Computed values

Task: estimate the RPBE//rev-vdW-DF2 result for the H-transfer step from adsorbed CH3CH2CH2CH2 to the Mo(110) surface, CH3CH2CH2CH2* → CH3CH2CH2CH* + H*.
Answer: reaction barrier measured from the adsorbed reactant 0.63 eV

Q: What does r2SCAN+rVV10//rev-vdW-DF2 give for the H-transfer step from adsorbed CH2C(C)CH to the Ru(0001) surface, CH2C(C)CH* → CH2C(C)C* + H* (remark: the same calculation in rev-vdW-DF2 missed its lab check)?
A: The reaction barrier measured from the adsorbed reactant is 0.72 eV.